{"formula": "In2GaN3", "sg": "#146", "case": "neutral Ga vacancy defect (Vac_Ga) (site 1 of 2), 24-atom cell, from the pure elements", "xc": "PBEsol", "formation energy E_f [eV]": 7.43}
{"formula": "La5PdCu2", "sg": "#69", "case": "neutral antisite La on the Cu sublattice (La_Cu), 32-atom cell, from the pure elements", "xc": "PBEsol", "formation energy E_f [eV]": 0.55}
{"formula": "In7GaP6Sb2", "sg": "Cm", "case": "neutral P vacancy (site 4 of 4), 32-atom cell, from the pure elements", "xc": "PBEsol", "formation energy E_f [eV]": 2.27}
{"formula": "Zr6AuSn2", "sg": "#157", "case": "neutral interstitial Sn (Sn_i), 27-atom cell, from the pure elements", "xc": "PET-MAD-S 1.6 (machine-learned potential)", "formation energy E_f [eV]": 1.86}
{"formula": "Sr4Au2N", "sg": "#139", "case": "neutral N vacancy defect (Vac_N), 35-atom cell, from the pure elements", "xc": "PET-OMat-S (machine-learned potential)", "formation energy E_f [eV]": 1.21}
{"formula": "CaScCu2Ge2", "sg": "#164", "case": "neutral Sc vacancy defect (Vac_Sc), 24-atom cell, from the pure elements", "xc": "r2SCAN+SOC", "remark": "doubtful: it includes the strain energy of another functional's geometry", "formation energy E_f [eV]": 3.03}
{"formula": "Cs2CuAuCl2Br4", "sg": "I4/mmm", "case": "neutral Cs vacancy, 30-atom cell, from the pure elements", "xc": "r2SCAN", "formation energy E_f [eV]": 5.02}
{"formula": "VMo2TaS8", "sg": "P-6m2", "case": "neutral Ta-on-Mo antisite, 36-atom cell, from the pure elements", "xc": "r2SCAN+D3(BJ)", "remark": "doubtful: it includes the strain energy of another functional's geometry", "formation energy E_f [eV]": -0.72}
{"formula": "Ag4Al3", "sg": "R3", "case": "neutral Ag-on-Al antisite, 28-atom cell, Ag-rich", "xc": "PBEsol", "formation energy E_f [eV]": -0.44}
{"formula": "TiNb4TaC6", "sg": "#1", "case": "neutral Nb vacancy defect (Vac_Nb) (site 1 of 4), 36-atom cell, from the pure elements", "xc": "LDA", "remark": "doubtful: it includes the strain energy of another functional's geometry", "formation energy E_f [eV]": 5.81}
{"formula": "In3Ga2AlAs6", "sg": "#6", "case": "neutral antisite As on the Ga sublattice (As_Ga) (site 1 of 2), 24-atom cell, from the pure elements", "xc": "r2SCAN", "formation energy E_f [eV]": 2.05}
{"formula": "CsRbCdHgSb2", "sg": "P3m1", "case": "neutral Cd vacancy, 24-atom cell, from the pure elements", "xc": "SevenNet-0 (machine-learned potential)", "formation energy E_f [eV]": 0.97}
{"formula": "ordered Hf0.5Ti0.5Se2", "sg": "#74", "case": "neutral interstitial Se (Se_i), 24-atom cell, from the pure elements", "xc": "PBEsol", "remark": "doubtful", "formation energy E_f [eV]": 2.87}
{"formula": "Hf3TaS7Se", "sg": "#156", "case": "neutral Hf vacancy defect (Vac_Hf) (site 3 of 3), 36-atom cell, from the pure elements", "xc": "HSE06+D3(BJ)", "remark": "doubtful: it includes the strain energy of another functional's geometry", "formation energy E_f [eV]": 8.28}
{"formula": "MgLa2Ni4Ge3", "sg": "P-4m2", "case": "neutral La vacancy, 30-atom cell, from the pure elements", "xc": "HSE06", "remark": "doubtful: it includes the strain energy of another functional's geometry", "formation energy E_f [eV]": 4.46}
{"formula": "SrBiO3", "sg": "#146", "case": "neutral Sr vacancy defect (Vac_Sr) (site 2 of 2), 30-atom cell, from the pure elements", "xc": "PBEsol", "remark": "doubtful: the cell isn't fully relaxed", "formation energy E_f [eV]": 7.24}
{"formula": "Ag7Cu", "sg": "#139", "case": "neutral Cu vacancy defect (Vac_Cu), 32-atom cell, Ag-rich", "xc": "r2SCAN+rVV10", "formation energy E_f [eV]": 0.94}
{"formula": "Sc3IrO6", "sg": "#148", "case": "neutral Ir vacancy defect (Vac_Ir) (site 1 of 2), 40-atom cell, from the pure elements", "xc": "LDA", "remark": "doubtful: it includes the strain energy of another functional's geometry", "formation energy E_f [eV]": 1.99}
{"formula": "K4CdCl6", "sg": "#167", "case": "neutral K vacancy defect (Vac_K) (6-fold site), 44-atom cell, from the pure elements", "xc": "r2SCAN+rVV10", "formation energy E_f [eV]": 5.55}
{"formula": "CaNbPd6", "sg": "#123", "case": "neutral Pd vacancy defect (Vac_Pd) (next to 2 Ca, 2 Nb and 8 Pd), 32-atom cell, from the pure elements", "xc": "optB88-vdW", "remark": "doubtful: it includes the strain energy of another functional's geometry", "formation energy E_f [eV]": 1.69}
{"formula": "In6NPAs4", "sg": "#6", "case": "neutral In vacancy defect (Vac_In) (site 1 of 6), 24-atom cell, from the pure elements", "xc": "HSE06", "remark": "doubtful: it includes the strain energy of another functional's geometry", "formation energy E_f [eV]": 3.80}
{"formula": "TlSnCl3", "sg": "P-1", "case": "neutral Kr interstitial, 30-atom cell, from the pure elements", "xc": "PET-OMat-S (machine-learned potential)", "remark": "doubtful: it includes the strain energy of another functional's geometry", "formation energy E_f [eV]": 1.55}
{"formula": "PtZn3", "sg": "#221", "case": "neutral H at an interstitial site (H_i), 32-atom cell, Pt-rich", "xc": "rVV10", "remark": "doubtful: it includes the strain energy of another functional's geometry", "formation energy E_f [eV]": 0.99}
{"formula": "Ga3Al3P4As2", "sg": "#156", "case": "neutral antisite As on the Al sublattice (As_Al) (site 1 of 3), 48-atom cell, from the pure elements", "xc": "HSE06", "remark": "doubtful: it includes the strain energy of another functional's geometry", "formation energy E_f [eV]": 2.95}